compound; symmetry; method; result
AlMo3Si2ON8H3; Cm; r2SCAN+D4; "shear modulus G 67 GPa; Young's modulus 172 GPa"
Ti7Ge16O45(TeO3); P1; HSE06; net magnetic moment μ 0.0 μ_B/atom